DFT results

Crystal & System & Theory & Remark & Result \\
\hline
Si-site Ta at the symmetric tilt grain boundary with (114) boundary plane and [1-10] tilt axis in C11b WSi$_{2}$ & one impurity atom per 0.82 nm² & r2SCAN meta-GGA & not checked against measurements & energy of the solute at its most stable segregation site minus that on a substitutional site in bulk WSi$_{2}$ -2.12 eV \\
Co substituting for Si at the tetragonal WSi$_{2}$(110)/Ti-terminated TiN(111) coincidence interface & Γ = 1/0.71 atoms/nm², 4:9 interface supercell, twisted by 0.2°, TiN lattice strained 1.2% and 0.4% & RPBE & not checked against measurements; an idealized interface, with no sites tried inside the TiN & energy of the solute at its most stable segregation site minus that on a substitutional site in bulk WSi$_{2}$ -0.78 eV \\
Ti atom replacing Si at the coincident-lattice interface between tetragonal WSi$_{2}$(110) and the Si-terminated (111) face of 3C-SiC & Γ = 1/0.71 atoms/nm², 4:9 interface supercell, twisted by 0.2°, SiC lattice strained -1.7% and -2.5% & RPBE & not checked against measurements; an idealized interface, with no sites tried inside the SiC & energy of the solute at its most stable segregation site minus that on a substitutional site in bulk WSi$_{2}$ -1.75 eV \\
Cu substituting for Si at the tetragonal WSi$_{2}$(110)/Ta-terminated WC-type TaN(0001) coincidence interface & solute occupying an Si site 1.0 Å from the interface plane, one per 0.71 nm², surface cells matched 4:9, rotated by 0.2°, TaN strained 3.1% and 2.3% & r2SCAN meta-GGA & not checked against measurements; an idealized interface, with no sites tried inside the TaN & solute segregation energy, referenced to a substitutional site in bulk WSi$_{2}$ (negative values favour segregation) -0.64 eV \\